Q: What does hybrid DFT (HSE06) give for V_O near the a-Al₂O₃/a-InGa₃Zn₂O₈ interface (interface 2, depth 6.5 Å into a-InGa₃Zn₂O₈, CN(Ga) = 1, CN(In) = 2, CN(Zn) = 1) (remark: one site in one model)?
A: The total spin moment in charge state 0 is 0.00 μ_B and the shortest interatomic distance across the vacant site, Ga-Zn, for charge state q = 0 is 2.56 Å.

Q: What does hybrid DFT (HSE06) give for N substituting for S in free-standing monolayer 1T-SnS₂ (remark: such sites, shapes and spins missed their lab check)?
A: The net spin polarization N_↑ − N_↓ in the 0 charge state is 1 μ_B, the nearest-neighbor distance of the N atom (to Sn) in the 0 charge state is 2.19 Å, the N Bader charge, charge state 0 is -1.09 e, the net spin polarization N_↑ − N_↓ in the -1 charge state is 0.0 μ_B, the nearest-neighbor distance of the N atom (to Sn) in the -1 charge state is 2.10 Å and the N Bader charge, charge state -1 is -1.47 e.

Task: estimate the hybrid DFT (HSE06) result for a Si dangling bond (backed by three Si, a centre of the Pb family) near the interface of SiO2 on Si(111) (0.8 Å into the Si from interface 2) (remark: one site in one model).
Answer: total spin moment in charge state 0 1 μ_B, nearest-neighbour distance of the Si atom (Si–Si), q = 0 2.328 Å, atomic charge of Si in the intrinsic atomic orbital basis, charge state 0 -0.01 e and Hirshfeld spin moment of the Si atom carrying the most spin, charge state 0 0.59 μ_B

Task: estimate the hybrid DFT (HSE06) result for an O vacancy with added N near the interface of amorphous HfO2 on amorphous InGa3Zn2O8 (5.8 Å into the amorphous HfO2 from interface 1) (remark: one site in one model).
Answer: total spin moment in charge state +1 0.00 μ_B, shortest bond distance from the N atom, to a neighbouring O, charge state +1 1.491 Å and atomic charge of N in the intrinsic atomic orbital basis, charge state +1 -0.56 e

Q: What does hybrid DFT (HSE06) give for a near-interfacial (V_O + NH) defect in a-SiO₂/a-InGaZnO₄ heterostructure model 2 (1.7 Å from interface 1 on the amorphous SiO₂ side) (remark: one site in one model; the passivant doesn't stay bonded at the defect)?
A: The total spin moment in charge state +3 is 1 μ_B and the Hirshfeld spin moment of the N atom carrying the most spin, charge state +3 is 0.57 μ_B.

Task: estimate the hybrid DFT (HSE06) result for Ni substituting for Se in free-standing monolayer 2H-WSe₂ (remark: such sites, shapes and spins missed their lab check).
Answer: net spin polarization N_↑ − N_↓ in the -1 charge state 1 μ_B, nearest-neighbor distance of the Ni atom (to W) in the -1 charge state 2.48 Å and Ni Bader charge, charge state -1 -0.05 e

Q: What does hybrid DFT (HSE06) give for V_O defect in the interface region of Al₂O₃ on Al₀.₂₅Ga₀.₇₅N(0001) (a-Al₂O₃/Al₀.₂₅Ga₀.₇₅N(0001) Ga-face, interface 1, 3.6 Å into the a-Al₂O₃, site bonded to 3 Al) (remark: one site in one model)?
A: The total spin moment in charge state +2 is 0.00 μ_B and the shortest Al···Al separation across the vacancy, charge state +2 is 3.53 Å.

Task: estimate the hybrid DFT (HSE06) result for N on O's site with added H near the interface of amorphous Al2O3 on bixbyite In2O3(001) (2.5 Å into the bixbyite In2O3 from interface 1) (remark: one site in one model; the passivant doesn't stay bonded at the defect).
Answer: total spin moment in charge state +4 2 μ_B and Hirshfeld spin moment of the N atom carrying the most spin, charge state +4 1.07 μ_B

Q: What does hybrid DFT (HSE06) give for an N dangling bond (backed by three Ga) with S in place of the N near the interface of Al2SiO5 on GaN(0001) (interface 2 (Al₂SiO₅ on N-polar GaN(0001̄)), 1.2 Å into the GaN) (remark: one site in one model)?
A: The total spin moment in charge state +1 is 1 μ_B, the shortest bond distance from the S atom, to a neighbouring Ga, charge state +1 is 2.228 Å, the atomic charge of S in the intrinsic atomic orbital basis, charge state +1 is -0.15 e and the Hirshfeld spin moment of the N atom carrying the most spin, charge state +1 is 0.73 μ_B.

Task: estimate the hybrid DFT (HSE06) result for DB_N (Si–N–Si site) in the vicinity of the SiO₂-on-Si₃N₄ interface (6.0 Å from interface 2 on the amorphous Si₃N₄ side) (remark: one site in one model).
Answer: total spin moment in charge state +1 0.00 μ_B, nearest-neighbour distance of the N atom (N–N), q = +1 1.532 Å and atomic charge of N in the intrinsic atomic orbital basis, charge state +1 -0.73 e

Task: estimate the hybrid DFT (HSE06) result for tin ad-atom on a single freestanding sheet of 2H-phase MoTe₂ (remark: the spin is unsure; may be a broken-symmetry spin state; such sites, shapes and spins missed their lab check).
Answer: net spin polarization N_↑ − N_↓ in the -1 charge state 3 μ_B

Q: What does hybrid DFT (HSE06) give for an O vacancy near the interface of monoclinic-phase HfO₂(001) on an amorphous SiO₂ layer (distance to interface 2 = 3.5 Å, in a-SiO₂, Si coordination number 2) (remark: one site in one model)?
A: The total spin moment in charge state +2 is 0.00 μ_B and the shortest Si···Si separation across the vacancy, charge state +2 is 4.44 Å.

Task: estimate the hybrid DFT (HSE06) result for H_i at the Si₃N₄/Al₀.₂₅Ga₀.₇₅N interface for both polarities of Al₀.₂₅Ga₀.₇₅N (1.4 Å into the amorphous Si3N4 from interface 1, the metal face, (0001), of Al0.25Ga0.75N against Si3N4, bonded to 1 N at charge +1, bonded to 1 Si at charge -1) (remark: one site in one model; the defect moves or rebonds away from this site).
Answer: total spin moment in charge state -1 0.00 μ_B, shortest bond distance from the H atom, to a neighbouring Si, charge state -1 1.483 Å and atomic charge of H in the intrinsic atomic orbital basis, charge state -1 -0.18 e

Task: estimate the hybrid DFT (HSE06) result for nitrogen vacancy near the interface of silicon (001) with Si₂N₂O (distance to interface 2 = 0.7 Å, in a-Si₂N₂O, Si coordination number 3) (remark: one site in one model; the defect moves or rebonds away from this site).
Answer: total spin moment in charge state +1 0.00 μ_B and shortest Si···Si separation across the vacancy, charge state +1 2.43 Å

Task: estimate the hybrid DFT (HSE06) result for vanadium on W's site in free-standing monolayer WS2 (2H) under 2% biaxial compression (remark: such sites, shapes and spins missed their lab check).
Answer: net spin polarization N_↑ − N_↓ in the -1 charge state 0.0 μ_B, nearest-neighbor distance of the V atom (to S) in the -1 charge state 2.32 Å and V Bader charge, charge state -1 1.42 e

Q: What does hybrid DFT (HSE06) give for a Ga dangling bond (backed by three As) with added H near the interface of Al2O3 on In0.5Ga0.5As(110) (0.8 Å into the In₀.₅Ga₀.₅As from interface 2, lower (110) face of In₀.₅Ga₀.₅As against Al₂O₃) (remark: one site in one model)?
A: The total spin moment in charge state 0 is 0.00 μ_B.

Task: estimate the HSE06-D3(BJ) on r2SCAN+rVV10 geometries result for a single sulfur atom on a suspended graphene membrane with one six-membered ring removed and the 6 pore-rim atoms replaced by oxygen (at the penetration transition state).
Answer: M_tot (spin) 2 μ_B

Q: What does hybrid DFT (HSE06) give for Co on Mo's site in free-standing monolayer 2H-MoS2 (remark: such sites, shapes and spins missed their lab check)?
A: The net spin polarization N_↑ − N_↓ in the -2 charge state is 5 μ_B, the nearest-neighbor distance of the Co atom (to S) in the -2 charge state is 2.40 Å and the Co Bader charge, charge state -2 is 0.96 e.

Q: What does HSE06+D3(BJ) give for an O vacancy near the interface of an amorphous HfO₂ layer on a MoS₂ monolayer (distance to interface 1 = 1.1 Å, in a-HfO₂, Hf coordination number 2) (remark: one site in one model; the defect moves or rebonds away from this site)?
A: The total spin moment in charge state +2 is 0.00 μ_B and the shortest Hf···Hf separation across the vacancy, charge state +2 is 3.39 Å.

Task: estimate the hybrid DFT (HSE06) result for an interstitial H atom near the interface of a Si₃N₄ layer on Si(001) (d = 1.6 Å into Si from interface 2, 2-fold Si coordination for q = +1, 1-fold for q = -1) (remark: one site in one model).
Answer: total spin moment in charge state -1 0.00 μ_B, shortest bond distance from the H atom, to a neighbouring Si, charge state -1 1.475 Å and atomic charge of H in the intrinsic atomic orbital basis, charge state -1 -0.12 e

Q: What does hybrid DFT (HSE06) give for interstitial H near the interface of Al2O3 on GaN(0001) (2.5 Å into the GaN from interface 1, the Ga face, (0001), of GaN against Al2O3, bonded to 1 N at charge +1, bonded to 2 Ga at charge -1) (remark: one site in one model)?
A: The total spin moment in charge state -1 is 0.00 μ_B, the shortest bond distance from the H atom, to a neighbouring Ga, charge state -1 is 1.817 Å and the atomic charge of H in the intrinsic atomic orbital basis, charge state -1 is -0.25 e.

Task: estimate the hybrid DFT (HSE06) result for an O-vacancy complex with 2 N in place of 2 neighboring O, near the interface between amorphous Al₂O₃ and the amorphous In₃GaZn₂O₈ beneath it (0.4 Å from interface 1 on the amorphous In₃GaZn₂O₈ side) (remark: one site in one model).
Answer: total spin moment in charge state +4 2 μ_B and Hirshfeld spin moment of the N atom carrying the most spin, charge state +4 1.14 μ_B

Q: What does hybrid DFT (HSE06) give for a Ge DB with three Ge back bonds near the nitrided-GeO₂/Ge(001) interface (0.9 Å on the germanium side of interface no. 1) (remark: one site in one model)?
A: The total spin moment in charge state -1 is 0.00 μ_B, the nearest-neighbour distance of the Ge atom (Ge–Ge), q = -1 is 2.469 Å and the atomic charge of Ge in the intrinsic atomic orbital basis, charge state -1 is -0.12 e.

Q: What does hybrid DFT (HSE06) give for O on an outer site of N in free-standing monolayer MoSi2N4 (remark: such sites, shapes and spins missed their lab check)?
A: The net spin polarization N_↑ − N_↓ in the +1 charge state is 0.0 μ_B, the nearest-neighbor distance of the O atom (to Si) in the +1 charge state is 1.79 Å, the O Bader charge, charge state +1 is -1.70 e, the net spin polarization N_↑ − N_↓ in the -1 charge state is 0.0 μ_B, the nearest-neighbor distance of the O atom (to Si) in the -1 charge state is 1.62 Å and the O Bader charge, charge state -1 is -1.67 e.